Simulation summary

formula & symmetry & theory & result \\
\hline
Y4BiSe3 & Cmmm, no. 65 & r2SCAN+rVV10 & interband part of Im ε(ω) at a photon energy of 0.5 eV 53; interband part of Im ε(ω) at a photon energy of 0.75 eV 27; interband part of Im ε(ω) at a photon energy of 1 eV 18; interband part of Im ε(ω) at a photon energy of 1.25 eV 11; interband part of Im ε(ω) at a photon energy of 1.5 eV 6.3; interband part of Im ε(ω) at a photon energy of 2 eV 5.6 \\
La6Ru2In & C2/m, no. 12 & r²SCAN & interband part of Im ε(ω) at a photon energy of 0.5 eV 87; interband part of Im ε(ω) at a photon energy of 0.75 eV 50; interband part of Im ε(ω) at a photon energy of 1 eV 34; interband part of Im ε(ω) at a photon energy of 1.25 eV 27; interband part of Im ε(ω) at a photon energy of 1.5 eV 25; interband part of Im ε(ω) at a photon energy of 2 eV 22 \\
Sr4SnRuO8 & P4/mmm, no. 123 & r²SCAN & interband part of Im ε(ω) at a photon energy of 0.5 eV 0.01; interband part of Im ε(ω) at a photon energy of 0.75 eV 0.00; interband part of Im ε(ω) at a photon energy of 1 eV 0.00; interband part of Im ε(ω) at a photon energy of 1.25 eV 0.00; interband part of Im ε(ω) at a photon energy of 1.5 eV 0.01; interband part of Im ε(ω) at a photon energy of 2 eV 0.11 \\
NiRh3Al4 & P4/mmm, no. 123 & r²SCAN & interband part of Im ε(ω) at a photon energy of 0.5 eV 28; interband part of Im ε(ω) at a photon energy of 0.75 eV 44; interband part of Im ε(ω) at a photon energy of 1 eV 29; interband part of Im ε(ω) at a photon energy of 1.25 eV 22; interband part of Im ε(ω) at a photon energy of 1.5 eV 18; interband part of Im ε(ω) at a photon energy of 2 eV 13 \\
Ca2Au2InGa3 & Cm, no. 8 & r²SCAN & interband part of Im ε(ω) at a photon energy of 0.5 eV 31; interband part of Im ε(ω) at a photon energy of 0.75 eV 39; interband part of Im ε(ω) at a photon energy of 1 eV 33; interband part of Im ε(ω) at a photon energy of 1.25 eV 30; interband part of Im ε(ω) at a photon energy of 1.5 eV 25; interband part of Im ε(ω) at a photon energy of 2 eV 20 \\
Sr4Zn3 & R-3m, no. 166 & r²SCAN & interband part of Im ε(ω) at a photon energy of 0.5 eV 105; interband part of Im ε(ω) at a photon energy of 0.75 eV 60; interband part of Im ε(ω) at a photon energy of 1 eV 30; interband part of Im ε(ω) at a photon energy of 1.25 eV 18; interband part of Im ε(ω) at a photon energy of 1.5 eV 10; interband part of Im ε(ω) at a photon energy of 2 eV 7.2 \\
YAgAu4Al2 & R-3m, no. 166 & r²SCAN & interband part of Im ε(ω) at a photon energy of 3 eV 9.1; interband part of Im ε(ω) at a photon energy of 5 eV 6.3 \\
Sr2Pd6SnAs & R-3m, no. 166 & r²SCAN & interband part of Im ε(ω) at a photon energy of 3 eV 9.2; interband part of Im ε(ω) at a photon energy of 5 eV 4.0 \\
Ba2SrCaAu & P4/mmm, no. 123 & r²SCAN & interband part of Im ε(ω) at a photon energy of 0.5 eV 50; interband part of Im ε(ω) at a photon energy of 0.75 eV 33; interband part of Im ε(ω) at a photon energy of 1 eV 27; interband part of Im ε(ω) at a photon energy of 1.25 eV 23; interband part of Im ε(ω) at a photon energy of 1.5 eV 14; interband part of Im ε(ω) at a photon energy of 2 eV 5.2 \\
MAX-phase Mn2GaC & - & r²SCAN & interband part of Im ε(ω) at a photon energy of 0.5 eV 37; interband part of Im ε(ω) at a photon energy of 0.75 eV 29; interband part of Im ε(ω) at a photon energy of 1 eV 29; interband part of Im ε(ω) at a photon energy of 1.25 eV 28; interband part of Im ε(ω) at a photon energy of 1.5 eV 28; interband part of Im ε(ω) at a photon energy of 2 eV 27 \\
Sr2PdCu3Ge4 & P-4m2, no. 115 & r²SCAN & interband part of Im ε(ω) at a photon energy of 3 eV 6.6; interband part of Im ε(ω) at a photon energy of 5 eV 7.2 \\
Zr2ZnGa3 & R-3m, no. 166 & r²SCAN & interband part of Im ε(ω) at a photon energy of 0.5 eV 37; interband part of Im ε(ω) at a photon energy of 0.75 eV 39; interband part of Im ε(ω) at a photon energy of 1 eV 28; interband part of Im ε(ω) at a photon energy of 1.25 eV 27; interband part of Im ε(ω) at a photon energy of 1.5 eV 23; interband part of Im ε(ω) at a photon energy of 2 eV 27 \\
CaY2ScAs4 & P2/m, no. 10 & r²SCAN & interband part of Im ε(ω) at a photon energy of 0.5 eV 6.9; interband part of Im ε(ω) at a photon energy of 0.75 eV 21; interband part of Im ε(ω) at a photon energy of 1 eV 12; interband part of Im ε(ω) at a photon energy of 1.25 eV 13; interband part of Im ε(ω) at a photon energy of 1.5 eV 11; interband part of Im ε(ω) at a photon energy of 2 eV 7.5 \\
Ba3Zn4 & Cmcm, no. 63 & r²SCAN & interband part of Im ε(ω) at a photon energy of 3 eV 7.4; interband part of Im ε(ω) at a photon energy of 5 eV 3.7 \\
AuCu3-type UIr3 & - & r²SCAN & interband part of Im ε(ω) at a photon energy of 3 eV 22; interband part of Im ε(ω) at a photon energy of 5 eV 14 \\
Sr3GeN & Pm-3m, no. 221 & r2SCAN+rVV10 & interband part of Im ε(ω) at a photon energy of 0.5 eV 18; interband part of Im ε(ω) at a photon energy of 0.75 eV 15; interband part of Im ε(ω) at a photon energy of 1 eV 7.2; interband part of Im ε(ω) at a photon energy of 1.25 eV 3.8; interband part of Im ε(ω) at a photon energy of 1.5 eV 3.5; interband part of Im ε(ω) at a photon energy of 2 eV 1.4 \\